Simulation summary

| formula | system | method | remark | segregation energy relative to a substitutional site in bulk TiSi2 (negative = favorable segregation) [eV] |
|---|---|---|---|---|
| B_Si substitutional defect at the (113) twin boundary in C54-type TiSi2 | on the Si site 1.7 Å from the boundary plane, 1 solute atom per 0.72 nm², a < b < c setting | r²SCAN | not checked against measurements | -0.60 |